DFT results

When MgHg₅Se₅Te [Pmm2, orthorhombic] is calculated with PET-OMAD-S (machine-learned potential) (remark: without LO-TO splitting), the highest-frequency Γ mode without LO–TO splitting is 277 cm-1.
When AlIn₂N₂As [P3m1, trigonal] is calculated with GGA-PBEsol, the extinction coefficient κ (λ = 589 nm) is 2.508 and the extinction coefficient κ (λ = 193 nm) is 1.465.
We ran MACE-MPA-0 (machine-learned potential) on Al₃Rh₅ [Cmmm, orthorhombic] (-0.5% isotropic strain within the (001) plane) and found that its average volume per atom is 13.8 Å3/atom.
When AlVCr [I4mm, tetragonal] is calculated with r²SCAN, the average volume per atom is 13.2 Å3/atom.
We ran optB88-vdW on HfGeSi₂O₈ [P3, trigonal] and found that its electron band mass is 0.92 m_e.
When SrGeF [R3̄m, rhombohedral] (under +6.75% shear between [11̄00] and [112̄0]) is calculated with HSE, the ⟨d_NN⟩ is 2.495 Å, the minimum distance from Sr to its nearest neighbors is 2.486 Å and the maximum first-shell Sr–neighbour separation r_max is 2.562 Å.
We ran HSE on GaB₂ [P6/mmm, hexagonal] and found that its computed band-gap energy is 0.00 eV.
We ran r2SCAN+D3(BJ) on C₇H₈N₄Se [P2₁, monoclinic] and found that its average volume per atom is 10.3 Å3/atom.